First-principles data

crystal & space group & functional & N(E$_{F}$) [per eV per atom] \\
\hline
SrY2CrN4 & Cmcm & r2SCAN meta-GGA & 0.19 \\
Sc$_{3}$PdGa intermetallic & Cmcm & r2SCAN meta-GGA & 0.54 \\
Co$_{9}$Si$_{4}$B$_{2}$ & I-42m & r2SCAN meta-GGA & 0.28 \\
NiRh$_{5}$Al$_{4}$ intermetallic & P4/mmm & r2SCAN meta-GGA & 0.31 \\
NiFeCr$_{4}$S$_{8}$ (nickel iron chromium sulfide) & F-43m & r2SCAN meta-GGA & 0.070 \\
Pd$_{8}$Bi$_{2}$Te (palladium bismuth telluride) & C2/m & r2SCAN meta-GGA & 0.37 \\
PtGaO4 & I41md & r2SCAN meta-GGA & 0.14 \\
MgGa & Pmma & r2SCAN meta-GGA & 0.29 \\